First-principles data

Q: What does HSE give for Ir substituting for Be in alpha-beryllium monoxide?
A: The dNN(Ir–O) at q = 0 is 2.02 angstrom, the distance of the Ir atom from the lattice site, charge 0 is 0.01 angstrom, the dNN(Ir–O) at q = -1 is 1.96 angstrom, the distance of the Ir atom from the lattice site, charge -1 is 0.32 angstrom, the dNN(Ir–O) at q = -2 is 1.96 angstrom and the distance of the Ir atom from the lattice site, charge -2 is 0.64 angstrom.

Task: estimate the HSE result for Ir substituting for Ba in tetragonal barium metatitanate in P4mm (remark: the perfect host is probably unstable at 0 K).
Answer: dNN(Ir–O) at q = +2 1.91 angstrom, distance of the Ir atom from the lattice site, charge +2 1.03 angstrom, dNN(Ir–O) at q = +1 1.92 angstrom, distance of the Ir atom from the lattice site, charge +1 1.04 angstrom, dNN(Ir–O) at q = 0 1.96 angstrom and distance of the Ir atom from the lattice site, charge 0 1.56 angstrom